DFT results

When a nanosheet of SnSSe (double layer, interlayer rotation 180°, Se at the S top site) is calculated with PET-OMat-S+D3(BJ) (machine-learned potential), the binding energy per unit area between the two layers is 0.197 J/m².

We ran PET-OMAD-S+D3(BJ) (machine-learned potential) on a nanosheet of ordered InSe0.5S0.5 (double layer, interlayer rotation 180°, S at the In top site) and found that its binding energy per unit area between the two layers is 0.465 J/m².

When a nanosheet of BiSbSe2Te (2L, parallel, top-layer Se over bottom-layer Te) is calculated with PET-MAD-S 1.6+D3(BJ) (machine-learned potential), the binding energy per unit area between the two layers is 0.349 J/m².

We ran rev-vdW-DF2 on a nanosheet of tungsten disulphide (WS2) (double layer, interlayer rotation 180°, S at the W top site) and found that its binding energy per unit area between the two layers is 0.365 J/m².